First-principles data

RPBE//rev-vdW-DF2 gives the reaction 1/3 AlH3(N(CH3)3)(g) + 1/3 [CuI]3(g) → Cu(s) + 1/3 AlI3(g) + 1/3 N(CH3)3(g) + 1/2 H2(g) (remark: this method missed its lab check, putting depositions too far uphill) a ΔE_elec of reaction of -0.60 eV, a free energy change of the reaction at 200 °C, 1 bar of each gas of -0.85 eV, a free energy change of the reaction at 300 °C, 1 bar of each gas of -0.90 eV and a free energy change of the reaction at 400 °C, 1 bar of each gas of -0.94 eV. PBEsol predicts that the open step along [11-2] on the Ti-terminated (111) surface of titanium nitride TiN [Fm-3m] (unreconstructed, one layer high, from the vicinal (7 11 9) surface with terraces 13.4 Å wide, second lowest-energy edge termination in PBEsol at midway chemical potentials, whose least coordinated atom is Ti with 2 neighbours, stoichiometric, for the N atom with 5 neighbours within 2.53 Å) has a displacement u⊥ from the bulk lattice site (normal to the vicinal plane, positive outwards) of 0.04 angstrom and a mean bond strain with respect to the bulk crystal of -2.2 %. HSE06 gives F on S's site in 2H-MoS2 [P63/mmc] (net spin 0 μB at charge +1 and 1 μB at charge 0) (remark: such values missed their lab check) a reorganization energy in charge state +1, from the optimized geometry of charge state 0 of 0.41 eV, a HR factor, q = +1, starting at the q = 0 geometry of 13, a 1D effective phonon energy ħΩ, charge +1, +1/0 CCD of 32 meV, a reorganization energy in charge state 0, from the optimized geometry of charge state +1 of 0.34 eV, a HR factor, q = 0, starting at the q = +1 geometry of 15 and a 1D effective phonon energy ħΩ, charge 0, +1/0 CCD of 22 meV. HSE06 gives an O vacancy with added 2 H near the interface of SiO2 on the polar faces of 4H-SiC (5.0 Å into the amorphous SiO2 from interface 1, the Si face, (0001), of 4H-SiC against SiO2) (remark: one site in one model; not checked against measurements) a binding energy (positive if bound) relative to 2 separate atoms of interstitial H 4.1 Å into the amorphous SiO2 (Fermi level at the VBM of 4H-SiC) of 0.46 eV, a binding energy (positive if bound) relative to 2 separate atoms of interstitial H 4.1 Å into the amorphous SiO2 (Fermi level at mid-gap of 4H-SiC) of 3.59 eV and a binding energy (positive if bound) relative to 2 separate atoms of interstitial H 4.1 Å into the amorphous SiO2 (Fermi level at the CBM of 4H-SiC) of 3.71 eV.